Simulation summary

magnesium-doped HfO2 in the polar Pca2_1 phase, Mg on 3.12% of cation sites with compensating V_O on 1.56% of O sites, (111) layer biaxially strained by +1%, one Hf31MgO63 quasirandom cell, no configurational averaging; r2SCAN+rVV10; density: 10.166 g cm⁻³; effective frequency of the polar phonons: 298 cm^-1
a-In–Ga–Zn–O with cation ratio In:Ga:Zn = 3:1:1, O atom (bonded to 2 In and 2 Ga at 1.99 to 2.38 Å), defect-free, melt-quenched sample 2; DFT (r2SCAN) (remark: such values missed their lab check; a learned potential made the glass); electric quadrupole coupling constant C_Q of the O-17 nucleus: 2.92 MHz; η (EFG): 0.77
capacitor at V = 0 (film: wurtzite Al0.75Sc0.25N (0001), both electrodes: TaC (111) with C termination), thickness: 8 cation planes, alloy ordering: zigzag chains of the minority cation, electrodes: B1 TaC strained to the film, model: abrupt, single-domain, interface: the one P points away from; r2SCAN+rVV10 (remark: not checked against measurements); out-of-plane separation Δz between the film's outermost cations and the electrode's terminating plane: 1.89 Å; Δz_buckling (first electrode layer): 0.03 Å; net Bader charge on the half of the electrode adjacent to the interface: 1.65 e/nm²; mean QTAIM charge of the outermost N atoms in the film: -1.83 e; maximum height of the film's N atoms above its outermost cation plane: 0.49 Å
an isolated pair of neutral Ga and Pb atoms, lowest electronic state found, relative to the separate atoms; scalar-relativistic ωB97M-V (remark: not checked against measurements); interatomic potential energy U(r) at r = 0.8 Å: 555.5 eV; interatomic potential energy U(r) at r = 0.9 Å: 343.8 eV; interatomic potential energy U(r) at r = 1 Å: 214.7 eV
amorphous Al2O3 bearing 7.2 OH per nm², with adsorbed HCHO, undissociated, 0.90 molecules/nm²; r2SCAN+rVV10 (remark: one small patch, and a learned potential made the glass; the surface is metastable, as it has a lower form; at best metastable, as a reacted form is lower in r2SCAN+rVV10); net QTAIM charge of the adsorbate: -0.01 e; adsorption-induced vacuum level shift: -0.56 eV
gaseous SF5, name: sulfur pentafluoride; binary-encounter-Bethe (BEB) theory on Hartree-Fock orbitals with an ωB97M-V threshold (remark: not checked against measurements); Maxwellian-averaged ionization rate coefficient at an electron temperature of 2 eV: 1.6e-17 m³/s; Maxwellian-averaged ionization rate coefficient at an electron temperature of 3 eV: 2e-16 m³/s; Maxwellian-averaged ionization rate coefficient at an electron temperature of 5 eV: 2.3e-15 m³/s; Maxwellian-averaged ionization rate coefficient at an electron temperature of 10 eV: 2.2e-14 m³/s
a-Si3N4 with 4.3 NH2/nm² and 4.3 NH/nm², reaction Hf(NMe2)4 → HfC8H24N4* (in which the surface's N-Si bond parts; Hf(NMe2)4 = tetrakis(dimethylamido)hafnium), 1.16 nm² surface unit cell; HSE06-D3(BJ)//r2SCAN+rVV10 (remark: r2SCAN+rVV10 missed its lab check on barriers; its edge-sharing tetrahedra may be unusually reactive; one patch of a glass that a learned potential made; the adsorbed molecule has a nearly broken bond; the slab has a lower form); activation barrier from the adsorbed state: 1.32 eV
AlN(0001) with co-adsorbed H on surrounding sites, reaction GaH(g) + NH2* → NH(GaH2)* (insertion in a surface bond) at a surface Al atom, θ_H = 0.75 ML, neighbouring Al site occupied by H, cell area 1.00 nm²; rev-vdW-DF2//r2SCAN+rVV10 (remark: not checked against measurements; the surface rearranged as it relaxed); E_ads of the unreacted molecule (negative = bound): -2.40 eV; reaction energy relative to the separated reactants: -1.79 eV
single S_Rh defect on a site 0.7 Å under the stepped (211) surface of Rh, off-site relaxation of S; r2SCAN+rVV10 on rescaled rev-vdW-DF2 geometries (remark: the same calculation in rev-vdW-DF2 missed its lab check on pure metals; the slab may have a lower magnetic state; metastable, as a structure with a displaced host atom lies over 1 eV lower); E_f(S_Rh) referenced to H2S(g) − H2(g) and solid Rh: -0.97 eV
a-In–Ga–Zn–O with cation ratio In:Ga:Zn = 4:1:1, In atom (neighbours O at 2.13, 2.14, 2.16 and 2.17 Å; H at 1.84 Å; nearest metal In at 3.17 Å; 1.84 Å from the defect) at an O vacancy holding two H (charge 0; as two H on metals; the missing O was bonded to 4 In; nearest metals In at 2.2 Å, In at 2.2 Å, In at 2.2 Å, In at 2.3 Å and In at 3.7 Å); DFT (r2SCAN) (remark: not checked against measurements; a learned potential made the glass; includes a lasting rearrangement of the glass; with the core hole its sign may differ); initial-state In 1s binding energy relative to the average for indium in the defect-free film: 0.57 eV; initial-state In 1s core-level binding energy shift relative to the same atom in the defect-free structure: 0.27 eV
wurtzite Al0.67Sc0.33N co-doped with Ti on 2.08% of cation sites and C on 2.08% of anion sites, zero external stress, random alloy modelled by one Al31Sc16TiCN47 SQS; r2SCAN+rVV10; volume per cation: 23.10 Å3; axial ratio c/a: 1.522; average internal structural parameter u: 0.3972
TiN (titanium mononitride) in Fm-3m, (7 -1 1) face, unreconstructed vicinal with (100) terraces, next-to-lowest-energy edge termination in PBEsol with chemical potentials halfway between their limits, least coordinated site 3-coordinate Ti, 0.5 N missing per repeat compared with bulk and terraces; DFT (PBEsol) (remark: not checked against measurements); WF: 3.21 eV
oxidative addition reaction RhCl(CO) + SiH2Cl2 → Rh(SiH2Cl)Cl2(CO) in the gas phase; transition-state theory with Eckart tunneling on ωB97M-V//ωB97X-D3(BJ) (remark: this method missed its lab check on rates; a lower saddle may exist; needs a change of spin, so may be far slower; overstated, as the saddle lies below the reactants; may be far slower at low pressure); log10 of the HPL rate coefficient (cm³ molecule⁻¹ s⁻¹) on the singlet PES at 100 °C: -11.7; log10 of the HPL rate coefficient (cm³ molecule⁻¹ s⁻¹) on the singlet PES at 200 °C: -12.3; log10 of the HPL rate coefficient (cm³ molecule⁻¹ s⁻¹) on the singlet PES at 300 °C: -12.7; log10 of the HPL rate coefficient (cm³ molecule⁻¹ s⁻¹) on the singlet PES at 400 °C: -12.9
C2H4(ads) → 2 CH2(ads) on Mo(110); r2SCAN+rVV10//rev-vdW-DF2 (remark: not checked against measurements); reaction energy at infinite separation of the adsorbed species: -0.20 eV
zinc-blende silicon carbide, Na substituting for Si (Na_Si), neutral defect with 3 unpaired electrons, concentration 1 × 10²⁰ cm⁻³; r2SCAN + T-matrix and Boltzmann transport (remark: this method missed its lab check; leaves out scattering by the defect's spin or reorientation; the change in the bonds probably reaches beyond the atoms calculated); mean phonon scattering rate at 2 THz due solely to defect-induced IFC changes: 0.54 ns⁻¹; mean phonon scattering rate at 3 THz due solely to defect-induced IFC changes: 3.9 ns⁻¹; mean phonon scattering rate at 4 THz due solely to defect-induced IFC changes: 36 ns⁻¹; mean phonon scattering rate at 6 THz due solely to defect-induced IFC changes: 110 ns⁻¹; mean phonon scattering rate at 8 THz due solely to defect-induced IFC changes: 120 ns⁻¹; mean phonon scattering rate at 12 THz due solely to defect-induced IFC changes: 110 ns⁻¹
Ru(0001), with a quarter layer of O in hcp hollows (2×2), etch step *Ru + *OH + HF(g) → *Ru-F + H2O(g) (HF turning OH into H2O; once the site has reacted with 1 HF), surface unit cell of 1.01 nm²; r2SCAN+rVV10 (remark: not checked against measurements); adsorption energy E_ads prior to reaction, with negative values for exothermic adsorption: -0.37 eV; net reaction energy including product desorption, relative to the separated reactants: 0.37 eV; best-site net reaction energy including product desorption, relative to the separated reactants: 0.18 eV; E(adsorbed products) − E(separated reactants): -1.18 eV
a-In–Ga–Zn–O with cation ratio In:Ga:Zn = 3:1:2, Ga atom (neighbours O at 1.85, 1.89, 1.92, 2.06 and 2.30 Å; nearest metal Zn at 3.05 Å; 2.83 Å from the defect) at interstitial H (charge +1; as a hydroxyl; nearest metals Zn at 2.5 Å, In at 2.7 Å, Ga at 2.8 Å, Ga at 3.0 Å and In at 3.1 Å); DFT (r2SCAN) (remark: not checked against measurements; a learned potential made the glass; the structure isn't a minimum in HSE06; without the cell's charged background, about 0.2 eV higher per unit of positive charge; with the core hole its sign may differ); initial-state Ga 1s binding energy relative to the average for gallium in the defect-free film: 0.59 eV; initial-state Ga 1s core-level binding energy shift relative to the same atom in the defect-free structure: 0.40 eV
gaseous Rh(EtCp)(CO)2, partial pressure 10 Pa in 100 Pa of N2; unimolecular rate theory on ωB97M(2)//PBE0-D3(BJ) (remark: the same calculation in ωB97M-V missed its lab check on main-group rates; a ground state's spin is unsure); upper-limit log10 k_tot (k_tot in s⁻¹), single-step unimolecular dissociation, all channels, 100 °C: -14.2; upper-limit log10 k_tot (k_tot in s⁻¹), single-step unimolecular dissociation, all channels, 200 °C: -7.3; upper-limit log10 k_tot (k_tot in s⁻¹), single-step unimolecular dissociation, all channels, 300 °C: -2.9; upper-limit log10 k_tot (k_tot in s⁻¹), single-step unimolecular dissociation, all channels, 400 °C: 0.3; lower bound on decomposition temperature T_dec, defined by a total one-step unimolecular rate of 0.01 s⁻¹: 325 °C
Co (cobalt) in P63/mmc, (0001) cleavage through a layer of substitutional Ti on Co sites, Γ_Ti = 4.78 nm⁻² (1 per 4 primitive 2D cells), cell charge q = 0, cleaved between atomic planes spaced by 1.98 Å; DFT (PBEsol) (remark: this method missed its lab check); relaxed ΔW_sep per Ti atom (bulk-to-surface E_seg, negative if embrittling): -0.14 eV; relaxed (W_sep − W_sep,pure)/W_sep,pure: -2.2 %
diamond cubic Si in Fd-3m, B on Si's site next to S on Si's site, charge 0, spin 1/2, about C3v symmetry; hybrid DFT (HSE06) (remark: probably depends on the cell's size); integrated spin density summed over all B sites: 0.29 electrons; integrated spin density summed over all S sites: 0.03 electrons; integrated spin density summed over all Si sites: 0.69 electrons
gaseous W(NtBu)(NMe2), name: (tert-butylimido)(dimethylamido)tungsten; B2GP-PLYP-D3(BJ)//ωB97X-D3(BJ) (remark: the doublet is spin-contaminated, so the true gap may differ much; a ground state's spin is unsure); electronic energy of the doublet relative to the quartet: 0.10 eV
gaseous HfCl2(OEt), name: dichloro(ethoxo)hafnium; ωB97M-V//ωB97X-D3(BJ) (remark: not checked against measurements); vertical ionization energy: 7.31 eV; adiabatic ionization energy: 7.03 eV; VEA: 0.89 eV; adiabatic EA: 0.94 eV; vertical photodetachment energy of the anion: 1.03 eV
the gas-phase dissociation SiMe2(OH) → SiMe(OH) + CH3; CCSD(T)//ωB97X-D3(BJ) (remark: not checked against measurements); dissociation energy at 0 K: 2.17 eV
tetragonal (P42/nmc) ZrO2 with Fe on 12.5% of the cation sites and compensating vacancies on 3.12% of the O sites, stress-free, one quasi-random Zr28Fe4O62 cell; hybrid DFT (HSE06) (remark: not checked against measurements; the tetragonal cell is distorted, and is tetragonal only on average); tr(ε∞)/3: 4.75